{"compound": "Cr4SrBaO8", "space_group": "No. 162", "method": "rigid-ion Morse (force field)", "remark": "doubtful: it relaxed to a cell whose proportions differ from the given one's by over 8%", "atomic volume [Å3/atom]": 15}
{"compound": "inverse Heusler CoFe2Si", "system": "under biaxial strain of +1% in the (001) plane", "method": "r2SCAN meta-GGA", "atomic volume [Å3/atom]": 11}